Simulation summary

bare TiN(100) slab, reaction Ru(tmm)(CO)3 → Ru(tmm)(CO)2* + CO* (Ru(tmm)(CO)3 = tricarbonyl(trimethylenemethane)ruthenium) at a full inhibitor layer of CF3C2H4SH (bound by CF3C2H4SH → C3H4SF3* + ½ H2; 5.6 per nm²), less one molecule per cell,, 1.78 nm² supercell / r²SCAN+rVV10 (remark: not checked against measurements; a structure isn't fully relaxed; from a constrained structure, not a true saddle; its electronic state is in doubt) / activation barrier (from the adsorbed state) 3.00 eV
clean c-TaN(100), distorted, reaction Ru(dmbd)(CO)3 → C9H9O3Ru* + H* (by C-H scission, on the surface's metal atoms; Ru(dmbd)(CO)3 = tricarbonyl(2,3-dimethylbutadiene)ruthenium), 1.54 nm² supercell / optB88-vdW//r²SCAN+rVV10 (remark: r2SCAN+rVV10 missed its lab check on barriers; a structure isn't fully relaxed; includes a rearrangement of the surface; its electronic state is in doubt; other bonds change too; the adsorbed molecule has a nearly broken bond; the ideal slab's distortion is peculiar to this cell) / activation barrier (from the adsorbed state) 1.12 eV
bare Cu(111) surface, reaction Co(iPr-amd)2 → C16H33CoN4* + H* (by C-H scission; Co(iPr-amd)2 = bis(N,N'-diisopropylacetamidinato)cobalt), 1.48 nm² supercell / rev-vdW-DF2//r²SCAN+rVV10 (remark: r2SCAN+rVV10 missed its lab check on barriers; a lower, reacted state exists; the adsorbed molecule has a nearly broken bond) / activation barrier (from the adsorbed state) 0.91 eV
amorphous HfO$_{2}$ with 6.7 OH/nm², reaction SiMe2(C2H4CF3)(NMe2) → SiMe2(C2H4CF3)* + NMe2* (SiMe2(C2H4CF3)(NMe2) = (dimethylamino)dimethyl(3,3,3-trifluoropropyl)silane), 1.19 nm² supercell / optB88-vdW//r²SCAN+rVV10 (remark: r2SCAN+rVV10 missed its lab check on barriers; one patch of a glass that a learned potential made; other bonds change too; the saddle covers only part of the step) / activation barrier (from the adsorbed state) 0.89 eV / transition-state energy (relative to the separated reactants) -0.54 eV
Si$_{0.5}$Ge$_{0.5}$(100) with Si–Ge dimers each carrying OH on the Si and H on the Ge, the OH alternating sides along the row, reaction MoOCl4 → MoOCl3* + Cl* (opening one of the surface's Si-Ge bonds), 1.22 nm² supercell / r²SCAN+rVV10 (remark: this method missed its lab check on barriers; a lower path may exist; an electron probably moves on adsorption; one random arrangement of the alloy; the saddle covers only part of the step; the saddle may be that of another motion) / activation barrier (from the adsorbed state) 1.26 eV
amorphous SiO2 with 4.1 OH per nm², reaction O-[C3H9Si]* + Ni(dmap)2 → O-Ni(dmap)* + [C3H9Si]dmap (Ni(dmap)2 = bis(1-dimethylamino-2-propoxo)nickel) at a full inhibitor layer of (dimethylamino)trimethylsilane (bound by SiMe3(NMe2) + H* → SiC3H9* + C2H7N; 2.8 per nm²), 1.45 nm² cell / ωB97M-V//r²SCAN+rVV10 (remark: not checked against measurements; a higher saddle may lie on the way; crowded by its periodic images; one patch of a glass that a learned potential made; the slab has a lower form) / activation barrier (from the adsorbed state) 2.22 eV
Ru(0001) precovered with one monolayer of H in threefold fcc hollows, reaction Hf(NMe2)4 → Hf(NMe2)3* + NMe2* (Hf(NMe2)4 = tetrakis(dimethylamido)hafnium), 1.01 nm² supercell / optB88-vdW//r²SCAN+rVV10 (remark: r2SCAN+rVV10 missed its lab check on barriers; from a constrained structure, not a true saddle) / activation barrier (from the adsorbed state) 0.76 eV / transition-state energy (relative to the separated reactants) -0.43 eV
a-Si$_{3}$N$_{4}$ with 4.3 NH$_{2}$/nm² and 4.3 NH/nm², reaction [C2H4S2]H* + Ru(EtCp)2 → [C2H4S2]Ru(EtCp)* + EtCpH (Ru(EtCp)2 = bis(ethylcyclopentadienyl)ruthenium) at a full inhibitor layer of 1,2-ethanedithiol (bound by ethanedithiol + NH2* → C2H5S2* + NH3; 3.4 per nm²), 1.16 nm² supercell / HSE06-D3(BJ)//r²SCAN+rVV10 (remark: not checked against measurements; crowded by its periodic images; its edge-sharing tetrahedra may be unusually reactive; one patch of a glass that a learned potential made; the reference layer relaxed to a lower form; the slab has a lower form) / activation barrier (from the adsorbed state) 1.87 eV